DFT results

At the DFT-r2SCAN level, a neutral vacancy on the palladium sublattice (site 2 of 4) in tetragonal Mg2HfPd9 [P4/mmm, No. 123] (48-atom cell) shows a mean outward shift of the defect site's first shell of neighbours of -0.038 Å and a largest shift of a host atom of 0.059 Å.
At the DFT-r2SCAN level, a neutral vacancy on the aluminum sublattice in hexagonal Mg2NiAl3 [P63/mmc, No. 194] (36-atom cell) shows a mean outward shift of the defect site's first shell of neighbours of -0.012 Å and a largest shift of a host atom of 0.277 Å.
According to DFT-r2SCAN, a neutral Mo vacancy in TaNbWMo [F-43m] (32-atom cell) has a mean outward shift of the defect site's first shell of neighbours of -0.053 Å and a largest shift of a host atom of 0.055 Å.
According to DFT-r2SCAN, a neutral vacancy on the oxygen sublattice (site 3 of 4) in orthorhombic cadmium titanate [Pmc21, No. 26] (40-atom cell) has a mean outward shift of the defect site's first shell of neighbours of -0.181 Å and a largest shift of a host atom of 0.736 Å.